According to PET-OMAD-S (machine-learned potential), MoNbTa<sub>2</sub> (F-43m) has a lowest optical phonon at the zone centre (negative if imaginary) of 135.1 cm⁻¹.
According to r2SCAN meta-GGA, As<sub>2</sub>Ba<sub>2</sub>Sr (P-3m1) has a lowest optical phonon at the zone centre (negative if imaginary) of 70.64 cm⁻¹.